First-principles data

According to r²SCAN, Pt₆PdSb [Fm-3m] has a formation energy per atom of -0.12 eV atom⁻¹. According to r²SCAN, Zn₁₆AuSc₂ [R3m] has a formation energy per atom of -0.24 eV atom⁻¹. At the r²SCAN+U level, Al₄Mn₁₃Sb₂Si₂O₂₈ [C2/m] shows a formation energy per atom of -2.43 eV atom⁻¹. According to r²SCANh, Mg₁₅SrC₈ [F-43m] has a formation energy per atom of 0.26 eV atom⁻¹. At the r²SCAN+rVV10 level, Pt₆ScSb [P4/mmm] shows a formation energy per atom of -0.66 eV atom⁻¹. At the r²SCAN+rVV10 level, Al₂Ba₃N₄ [Pnna] shows a formation energy per atom of -1.19 eV atom⁻¹. At the r²SCAN+rVV10 level, Tm₂Te₅O₁₃ [P-1] shows a formation energy per atom of -1.94 eV atom⁻¹. According to r²SCAN+D4, Nb₂Se₂S [P2₁/m] has a formation energy per atom of -1.07 eV atom⁻¹. According to r²SCAN+rVV10, Cd₄TeSe₃ [Pmm2] has a formation energy per atom of -0.67 eV atom⁻¹. According to r²SCAN, Be35MoO36 [P3m1] has a formation energy per atom of -2.84 eV atom⁻¹. According to r²SCAN, SrCr2O7 [P42/nmc] has a formation energy per atom of -2.21 eV atom⁻¹. According to PBEsol, BaHfB₂O₆ [R-3c] has a formation energy per atom of -3.02 eV atom⁻¹.